Calculated properties

Au3CuSn4 (P2/m) (-2.4% biaxial strain in the (010) plane, other dimensions held) was studied in DFT (PBE), where its density of states within about 0.2 eV of the Fermi energy equals 0.333 states/eV per atom, its energy relative to the unstrained structure equals 15.63 meV/atom and its avg. in-plane stress (+ = tension) equals -4.690 GPa.